Computed values

crystal; system; method; remark; saturation uptake per unit area, until sites run out or further molecules gain over 1.1 eV less than the first [molecules per nm²]
amorphous HfO2 with 6.7 OH per nm²; inhibitor layer of dichlorodimethylsilane (bound by SiMe2Cl2 + H* → SiC2H6Cl* + HCl), 1.19 nm² cell; r2SCAN+rVV10; "this method missed its lab check on layers' densities and losses; one patch of a glass that a learned potential made"; 3.3